Computed values

Within r2SCAN, with faces that a learned potential relaxed and DFT didn't, CuFSSr (space group P4/nmm, no. 129) is found to have an E<sub>f</sub> (5 nm NP, from slabs relaxed by MLIP, not DFT) of -2.211 eV/atom.